* popovite (Cu5O2(AsO4)2): Boltzmann equation in r²SCAN+U (remark: without scattering by spins) κ_L,max/κ_L,min at 300 K from the r²SCAN+U phonon BTE 2.70, r2SCAN+U BTE phonon thermal conductivity κ_ph in the direction of poorest heat conduction at 300 K 1.53 W/m-K, isotropically averaged lattice contribution to the thermal conductivity at 300 K (DFT+U, r2SCAN functional) 2.80 W/m-K